We ran scalar-relativistic MP2 on an isolated In⁰–Sb⁰ atom pair (lowest electronic state found, relative to the separate atoms) (remark: not checked against measurements) and found that its interatomic potential energy U(r) at r = 1 Å is 288.8 eV, its interatomic potential energy U(r) at r = 1.1 Å is 182.7 eV, its interatomic potential energy U(r) at r = 1.2 Å is 116.0 eV, its interatomic potential energy U(r) at r = 1.3 Å is 74.26 eV, its interatomic potential energy U(r) at r = 1.4 Å is 47.89 eV and its interatomic potential energy U(r) at r = 1.5 Å is 30.95 eV.

When an isolated pair of neutral Ge and Br atoms (lowest electronic state found, relative to the separate atoms) is calculated with scalar-relativistic r2SCAN (remark: not checked against measurements), the interatomic potential energy U(r) at r = 0.6 Å is 1013.2 eV, the interatomic potential energy U(r) at r = 0.7 Å is 567.5 eV, the interatomic potential energy U(r) at r = 0.8 Å is 325.8 eV, the interatomic potential energy U(r) at r = 0.9 Å is 197.4 eV, the interatomic potential energy U(r) at r = 1 Å is 124.8 eV and the interatomic potential energy U(r) at r = 1.1 Å is 80.76 eV.

We ran scalar-relativistic ωB97M-V on an isolated Zn⁰–Ge⁰ atom pair (lowest electronic state found, relative to the separate atoms) (remark: not checked against measurements) and found that its interatomic potential energy U(r) at r = 0.25 Å is 9821.5 eV, its interatomic potential energy U(r) at r = 0.3 Å is 6464.9 eV, its interatomic potential energy U(r) at r = 0.35 Å is 4300.5 eV, its interatomic potential energy U(r) at r = 0.4 Å is 2919.6 eV, its interatomic potential energy U(r) at r = 0.45 Å is 2062.3 eV and its interatomic potential energy U(r) at r = 0.5 Å is 1507.3 eV.

When an isolated Br⁰–W⁰ atom pair (lowest electronic state found, relative to the separate atoms) is calculated with scalar-relativistic LDA (remark: not checked against measurements), the interatomic potential energy U(r) at r = 0.35 Å is 8824.6 eV, the interatomic potential energy U(r) at r = 0.4 Å is 6023.7 eV, the interatomic potential energy U(r) at r = 0.45 Å is 4245.8 eV, the interatomic potential energy U(r) at r = 0.5 Å is 3043.3 eV, the interatomic potential energy U(r) at r = 0.6 Å is 1589.2 eV and the interatomic potential energy U(r) at r = 0.7 Å is 884.6 eV.

We ran scalar-relativistic r2SCAN on an isolated Cl⁰–Cr⁰ atom pair (lowest electronic state found, relative to the separate atoms) (remark: not checked against measurements) and found that its interatomic potential energy U(r) at r = 0.5 Å is 842.0 eV, its interatomic potential energy U(r) at r = 0.6 Å is 496.0 eV, its interatomic potential energy U(r) at r = 0.7 Å is 299.0 eV, its interatomic potential energy U(r) at r = 0.8 Å is 176.0 eV, its interatomic potential energy U(r) at r = 0.9 Å is 106.1 eV and its interatomic potential energy U(r) at r = 1 Å is 67.71 eV.

When an isolated Ne⁰–Te⁰ atom pair (lowest electronic state found, relative to the separate atoms) is calculated with scalar-relativistic MP2 (remark: not checked against measurements), the interatomic potential energy U(r) at r = 3 Å is 0.075 eV and the interatomic potential energy U(r) at r = 3.25 Å is 0.023 eV.

We ran scalar-relativistic Hartree-Fock on an isolated pair of neutral H and Xe atoms (lowest electronic state found, relative to the separate atoms) (remark: not checked against measurements) and found that its interatomic potential energy U(r) at r = 0.6 Å is 87.09 eV, its interatomic potential energy U(r) at r = 0.7 Å is 55.86 eV, its interatomic potential energy U(r) at r = 0.8 Å is 36.30 eV, its interatomic potential energy U(r) at r = 0.9 Å is 23.91 eV, its interatomic potential energy U(r) at r = 1 Å is 16.11 eV and its interatomic potential energy U(r) at r = 1.1 Å is 11.27 eV.

When an isolated O⁰–Pd⁰ atom pair (lowest electronic state found, relative to the separate atoms) is calculated with scalar-relativistic MP2 (remark: not checked against measurements), the interatomic potential energy U(r) at r = 0.7 Å is 219.6 eV, the interatomic potential energy U(r) at r = 0.8 Å is 125.4 eV, the interatomic potential energy U(r) at r = 0.9 Å is 73.33 eV, the interatomic potential energy U(r) at r = 1 Å is 42.89 eV, the interatomic potential energy U(r) at r = 1.1 Å is 24.22 eV and the interatomic potential energy U(r) at r = 1.2 Å is 12.59 eV.

When an isolated V⁰–Ru⁰ atom pair (lowest electronic state found, relative to the separate atoms) is calculated with scalar-relativistic LDA (remark: not checked against measurements), the interatomic potential energy U(r) at r = 0.6 Å is 944.9 eV, the interatomic potential energy U(r) at r = 0.7 Å is 520.0 eV, the interatomic potential energy U(r) at r = 0.8 Å is 287.2 eV, the interatomic potential energy U(r) at r = 0.9 Å is 162.2 eV, the interatomic potential energy U(r) at r = 1 Å is 92.17 eV and the interatomic potential energy U(r) at r = 1.1 Å is 51.16 eV.

We ran scalar-relativistic PBE0 on an isolated O⁰–Ar⁰ atom pair (lowest electronic state found, relative to the separate atoms) (remark: not checked against measurements) and found that its interatomic potential energy U(r) at r = 1.4 Å is 3.027 eV, its interatomic potential energy U(r) at r = 1.5 Å is 2.228 eV, its interatomic potential energy U(r) at r = 1.6 Å is 1.868 eV, its interatomic potential energy U(r) at r = 1.8 Å is 1.781 eV, its interatomic potential energy U(r) at r = 2 Å is 0.904 eV and its interatomic potential energy U(r) at r = 2.2 Å is 0.408 eV.

We ran scalar-relativistic ωB97M-V on an isolated Ti⁰–Lu⁰ atom pair (lowest electronic state found, relative to the separate atoms) (remark: not checked against measurements) and found that its interatomic potential energy U(r) at r = 0.7 Å is 611.3 eV, its interatomic potential energy U(r) at r = 0.8 Å is 356.1 eV, its interatomic potential energy U(r) at r = 0.9 Å is 211.6 eV, its interatomic potential energy U(r) at r = 1 Å is 129.5 eV, its interatomic potential energy U(r) at r = 1.1 Å is 81.26 eV and its interatomic potential energy U(r) at r = 1.2 Å is 51.95 eV.

We ran scalar-relativistic PBE0 on an isolated Sb⁰–Bi⁰ atom pair (lowest electronic state found, relative to the separate atoms) (remark: not checked against measurements) and found that its interatomic potential energy U(r) at r = 0.4 Å is 9085.5 eV, its interatomic potential energy U(r) at r = 0.45 Å is 6394.5 eV, its interatomic potential energy U(r) at r = 0.5 Å is 4660.1 eV, its interatomic potential energy U(r) at r = 0.6 Å is 2633.2 eV, its interatomic potential energy U(r) at r = 0.7 Å is 1537.5 eV and its interatomic potential energy U(r) at r = 0.8 Å is 937.6 eV.

We ran scalar-relativistic PBE0 on an isolated Zn⁰–Ru⁰ atom pair (lowest electronic state found, relative to the separate atoms) (remark: not checked against measurements) and found that its interatomic potential energy U(r) at r = 0.3 Å is 8351.0 eV, its interatomic potential energy U(r) at r = 0.35 Å is 5611.5 eV, its interatomic potential energy U(r) at r = 0.4 Å is 3882.8 eV, its interatomic potential energy U(r) at r = 0.45 Å is 2784.6 eV, its interatomic potential energy U(r) at r = 0.5 Å is 2044.9 eV and its interatomic potential energy U(r) at r = 0.6 Å is 1068.4 eV.

When an isolated H⁰–Ge⁰ atom pair (lowest electronic state found, relative to the separate atoms) is calculated with scalar-relativistic LDA (remark: not checked against measurements), the interatomic potential energy U(r) at r = 1.2 Å is -1.391 eV and the interatomic potential energy U(r) at r = 1.3 Å is -2.403 eV.

When an isolated Al⁰–Pt⁰ atom pair (lowest electronic state found, relative to the separate atoms) is calculated with scalar-relativistic LDA (remark: not checked against measurements), the interatomic potential energy U(r) at r = 0.6 Å is 807.9 eV, the interatomic potential energy U(r) at r = 0.7 Å is 475.4 eV and the interatomic potential energy U(r) at r = 0.8 Å is 290.9 eV.

When an isolated Zn⁰–Rh⁰ atom pair (lowest electronic state found, relative to the separate atoms) is calculated with scalar-relativistic r2SCAN (remark: not checked against measurements), the interatomic potential energy U(r) at r = 2.2 Å is -1.001 eV.

When an isolated Cl⁰–Hf⁰ atom pair (lowest electronic state found, relative to the separate atoms) is calculated with scalar-relativistic Hartree-Fock (remark: not checked against measurements; lacks spin-orbit coupling, which matters here), the interatomic potential energy U(r) at r = 1.6 Å is 9.015 eV, the interatomic potential energy U(r) at r = 1.8 Å is 1.113 eV and the interatomic potential energy U(r) at r = 2 Å is -2.442 eV.

When an isolated Cu⁰–Kr⁰ atom pair (lowest electronic state found, relative to the separate atoms) is calculated with scalar-relativistic MP2 (remark: not checked against measurements), the interatomic potential energy U(r) at r = 0.35 Å is 4611.5 eV, the interatomic potential energy U(r) at r = 0.4 Å is 3190.7 eV, the interatomic potential energy U(r) at r = 0.45 Å is 2296.2 eV, the interatomic potential energy U(r) at r = 0.5 Å is 1676.3 eV, the interatomic potential energy U(r) at r = 0.6 Å is 939.9 eV and the interatomic potential energy U(r) at r = 0.7 Å is 544.2 eV.

We ran scalar-relativistic PBE0 on an isolated pair of neutral Cu and Os atoms (lowest electronic state found, relative to the separate atoms) (remark: not checked against measurements; lacks spin-orbit coupling, which matters here) and found that its interatomic potential energy U(r) at r = 1.6 Å is 8.044 eV, its interatomic potential energy U(r) at r = 1.8 Å is 1.930 eV, its interatomic potential energy U(r) at r = 2 Å is -0.625 eV and its interatomic potential energy U(r) at r = 2.2 Å is -1.485 eV.

When an isolated B⁰–C⁰ atom pair (lowest electronic state found, relative to the separate atoms) is calculated with scalar-relativistic CCSD(T) (remark: not checked against measurements), the interatomic potential energy U(r) at r = 0.6 Å is 59.68 eV, the interatomic potential energy U(r) at r = 0.7 Å is 36.54 eV, the interatomic potential energy U(r) at r = 0.9 Å is 10.16 eV, the interatomic potential energy U(r) at r = 1 Å is 3.849 eV, the interatomic potential energy U(r) at r = 1.1 Å is -0.155 eV and the interatomic potential energy U(r) at r = 1.2 Å is -2.201 eV.

When an isolated Ca⁰–Kr⁰ atom pair (lowest electronic state found, relative to the separate atoms) is calculated with scalar-relativistic Hartree-Fock (remark: not checked against measurements), the interatomic potential energy U(r) at r = 2 Å is 5.940 eV, the interatomic potential energy U(r) at r = 2.2 Å is 3.269 eV, the interatomic potential energy U(r) at r = 2.4 Å is 1.899 eV, the interatomic potential energy U(r) at r = 2.6 Å is 1.191 eV, the interatomic potential energy U(r) at r = 2.8 Å is 0.808 eV and the interatomic potential energy U(r) at r = 3 Å is 0.582 eV.

When an isolated pair of neutral Sr and Ta atoms (lowest electronic state found, relative to the separate atoms) is calculated with scalar-relativistic ωB97M-V (remark: not checked against measurements), the interatomic potential energy U(r) at r = 0.35 Å is 9395.6 eV, the interatomic potential energy U(r) at r = 0.4 Å is 6440.1 eV, the interatomic potential energy U(r) at r = 0.45 Å is 4542.3 eV, the interatomic potential energy U(r) at r = 0.5 Å is 3238.0 eV, the interatomic potential energy U(r) at r = 0.6 Å is 1693.6 eV and the interatomic potential energy U(r) at r = 0.7 Å is 959.1 eV.

We ran scalar-relativistic LDA on an isolated Li⁰–Cu⁰ atom pair (lowest electronic state found, relative to the separate atoms) (remark: not checked against measurements) and found that its interatomic potential energy U(r) at r = 1.3 Å is 2.118 eV, its interatomic potential energy U(r) at r = 1.4 Å is 0.668 eV, its interatomic potential energy U(r) at r = 1.5 Å is -0.363 eV, its interatomic potential energy U(r) at r = 1.6 Å is -1.101 eV and its interatomic potential energy U(r) at r = 1.8 Å is -1.987 eV.

We ran scalar-relativistic r2SCAN on an isolated pair of neutral He and Cl atoms (lowest electronic state found, relative to the separate atoms) (remark: not checked against measurements) and found that its interatomic potential energy U(r) at r = 2 Å is 0.340 eV, its interatomic potential energy U(r) at r = 2.2 Å is 0.154 eV, its interatomic potential energy U(r) at r = 2.4 Å is 0.067 eV and its interatomic potential energy U(r) at r = 2.6 Å is 0.028 eV.